Formula & Case & Method & Rise in potential energy 8.13 fs into the simulation [eV] & Rise in potential energy 15.65 fs into the simulation [eV] & Rise in potential energy 26.82 fs into the simulation [eV] & Rise in potential energy 39.85 fs into the simulation [eV] & Rise in potential energy 60.15 fs into the simulation [eV] & Rise in potential energy 88.4 fs into the simulation [eV] \\
\hline
hydrogen-terminated silicon (100) in the 2×1 reconstruction (one H at each end of every dimer) & recoil ejection of SiH from the surface, kick 25° from the outward normal at a random open azimuth to the group SiH as a whole, which has 3 Si-Si bonds to the surface and whose Si lies 1.39 Å below the highest atom, 1.18 nm² cell at 0 K, one trajectory after a recoil of 9.44 eV & r2SCAN molecular dynamics & 1.33 & 3.35 & 5.48 & 6.11 & 7.02 & 7.93 \\